{"compound": "rhombohedral SrNiAuCd", "space_group": "R3m, #160", "method": "MACE-MPA-0 (machine-learned potential)", "second-order elastic constant C44 [GPa]": 15.46, "Hill-averaged Poisson ratio": 0.318, "polycrystalline longitudinal sound velocity [km/s]": 3.057, "transverse wave speed c_T in a polycrystalline solid [km/s]": 1.580, "Debye temperature (elastic) [K]": 181.9}
{"compound": "HfV2B6", "space_group": "P6/mmm", "method": "r²SCAN", "formation enthalpy [eV atom⁻¹]": -0.80}
{"compound": "Ir2CoNi", "space_group": "I-4m2", "method": "PBEsol", "theoretical bandgap energy [eV]": 0.00}
{"compound": "NaLiCdO2", "space_group": "P3m1", "method": "PBEsol", "atomic volume [A^3/atom]": 12.4}
{"compound": "triclinic NaHHfF6", "space_group": "P1, #1", "method": "v2-sregTM", "theoretical E_g (direct) [eV]": 7.242}
{"compound": "HfZr2TiN4", "space_group": "Cmmm", "method": "PBEsol+DMFT", "largest local d moment surviving at long times in the paramagnet [μB]": 0.182, "largest unscreened (instantaneous) d-shell local moment [μB]": 1.460, "quasiparticle mass renormalisation": 1.130}
{"compound": "tetragonal AgIn3P2Se2", "space_group": "P-4m2, #115", "method": "r²SCAN", "hole conductivity effective mass (directional harmonic mean) [mₑ]": 0.171}
{"compound": "tetragonal Ca3SbIBr2", "space_group": "P4/mmm, #123", "method": "SevenNet-0 (machine-learned potential)", "remark": "without LO-TO splitting", "highest-frequency Γ mode without LO–TO splitting [cm^-1]": 198}
{"compound": "L12 AuAg3", "space_group": "Pm-3m, #221", "method": "EAM (force field)", "lowest ω_opt(Γ) (< 0 if imaginary) [cm^-1]": 98.61}
{"compound": "orthorhombic WMo2Pt", "space_group": "Ama2, #40", "method": "r²SCAN", "atomic volume [A^3/atom]": 15.5}
{"compound": "LiZrIrGe", "space_group": "F-43m", "method": "DD-PBE0", "theoretical E_g (direct) [eV]": 2.341}
{"compound": "SrIr2Si2", "space_group": "I4/mmm", "method": "HSE06", "second-order elastic constant C33 [GPa]": 143.2, "second-order elastic constant C44 [GPa]": 98.71, "Hill-averaged Poisson ratio": 0.180, "polycrystalline longitudinal sound velocity [km/s]": 5.066, "transverse wave speed c_T in a polycrystalline solid [km/s]": 3.164, "Debye temperature (elastic) [K]": 398.7}
{"compound": "tetragonal VNi2Si2", "space_group": "I4/mmm, #139", "method": "r²SCAN", "remark": "without LO-TO splitting", "highest-frequency Γ mode without LO–TO splitting [cm^-1]": 588}
{"compound": "La2PtPdP2", "space_group": "P-6m2", "system": "+2% biaxial strain in the (0001) plane", "method": "PET-OMat-S (machine-learned potential)", "lowest ω_opt(Γ) (< 0 if imaginary) [cm^-1]": 70.13}
{"compound": "cubic Mg3GeN", "space_group": "Pm-3m, #221", "method": "r²SCAN", "remark": "without LO-TO splitting", "highest-frequency Γ mode without LO–TO splitting [cm^-1]": 529}
{"compound": "cubic YRhTe", "space_group": "F-43m, #216", "system": "(111) in-plane biaxial strain of -1.6%", "method": "PET-MAD-S 1.6 (machine-learned potential)", "strain-induced change in total energy [meV/atom]": 5.470, "mean in-plane normal stress in the tension-positive convention [GPa]": -2.525}
{"compound": "tetragonal Ti2Ni", "space_group": "I4/mmm, #139", "system": "(001) in-plane biaxial strain of +1.2%", "method": "HISS", "near-Fermi-level density of states (DOS, window half-width ≈ 0.2 eV) [states/eV per atom]": 0.490, "average v_F [10⁵ m/s]": 5.277, "strain-induced change in total energy [meV/atom]": 2.136, "mean in-plane normal stress in the tension-positive convention [GPa]": 2.138}
{"compound": "MgHg3SeSTe2", "space_group": "Pm", "method": "r²SCAN", "lowest ω_opt(Γ) (< 0 if imaginary) [cm^-1]": 13.02}
{"compound": "hexagonal BaAgSn", "space_group": "P-6m2, #187", "method": "PBEsol", "bulk modulus K [GPa]": 37}
{"compound": "monoclinic ordered WTe1.5Se0.5", "space_group": "Cm, #8", "method": "rVV10", "atomic volume [A^3/atom]": 25.4}
{"compound": "monoclinic Te4O4Se3S", "space_group": "Cm, #8", "method": "r²SCAN+D3(BJ)", "Se–neighbour distance averaged over the 2 closest atoms [angstrom]": 2.635, "S–neighbour distance averaged over the 2 closest atoms [angstrom]": 2.502}
{"compound": "hexagonal K2NaBi", "space_group": "P6_3/mmc, #194", "method": "MACE-MPA-0 (machine-learned potential)", "formation enthalpy [eV atom⁻¹]": -0.40}
{"compound": "orthorhombic TaVGa", "space_group": "Imma, #74", "system": "(100) in-plane biaxial strain of -1%", "method": "optB88-vdW", "near-Fermi-level density of states (DOS, window half-width ≈ 0.2 eV) [states/eV per atom]": 0.730}
{"compound": "orthorhombic Nb3V2Zn", "space_group": "Cmmm, #65", "method": "OFR2", "near-Fermi-level density of states (DOS, window half-width ≈ 0.4 eV) [states/eV per atom]": 1.214}